Calculated properties

Cu₂InGaSe₄ (No. 121), uniaxial [001] strain of +0.75%; AM05; atomic volume 23.6 Å³/atom
NiAs-type TiAs; DFT-r2SCAN; DOS within ~0.2 eV of E_F 0.753 states/eV per atom; average v_F 3.162 10⁵ m/s